First-principles data

PET-OMAD-S+D3(BJ) (machine-learned potential) gives the (100) surface of MgCd2S3 [Cmc21] (6.1 Å film) a surface energy of 0.66 J/m².
revTPSS predicts that Nb4W2SiGe3 [Amm2] has a density of states within about 0.4 eV of the Fermi level of 0.612 states/eV per atom.
r2SCAN meta-GGA predicts that Sc5Ag4Zn [P4/mmm] has a lattice constant a of 3.404 Å, a lattice constant c of 16.95 Å, a density of 6.100 g/cm³, a mean distance to the nearest neighbour of 2.935 Å and a shortest distance between two atoms of 2.898 Å.
HSE06 hybrid DFT predicts that the (100) surface of CdHgSSe [Pmn21] (6.3 Å film) has a calculated band gap of 2.32 eV.
MACE-MPA-0 (machine-learned potential) predicts that Si substituting for Fe in Fe3Ge [Pm-3m] (1 in 24) has a substitution energy of 0.17 eV.
GGA-PBEsol predicts that a (100) slab of CoCu2Al4 (≈12-Å-thick layer with the outermost Al substituted by Sn, indices in the ordered crystal's lattice basis) has a mean distance to the nearest neighbour of 2.536 Å, a height between the outermost atoms of 12.32 Å and a distance from a replaced site to the nearest atom of the rest of the film of 2.595 Å.
r2SCAN meta-GGA gives ordered SnSe0.25S0.25Te0.5 [Pm, monoclinic] a bulk modulus of 21 GPa.
rev-vdW-DF2 predicts that ordered SrTe0.5S0.5 [P4/mmm, tetragonal] has a volume of 32.7 Å³ per atom.
r2SCAN meta-GGA gives the (010) FeN2 surface [Pnnm, orthorhombic] (9.1-Å-thick slab) a density of states within about 0.2 eV of the Fermi level of 0.269 states/eV per atom, a spin polarisation near the Fermi level of -17.78 % and a largest spin moment on one atom of 2.273 μB.
HISS+SOC gives TiPt2Al [P4/mmm, tetragonal] a density of states within about 0.2 eV of the Fermi level of 0.376 states/eV per atom and a mean Fermi velocity of 4.962 10⁵ m/s.
GGA-PBEsol gives Au_Cu in stannite-type Cu2CdGeTe4 (1/8 substitution) a substitution energy of 0.26 eV.
r2SCAN+SOC gives V_Ge^{0} (site 6 of 6) in SnSi6CGe6 [P1, triclinic] (28-atom cell, μ_i = μ_i(pure element)) (remark: doubtful: it includes the strain energy of another functional's geometry) a formation energy of 1.63 eV.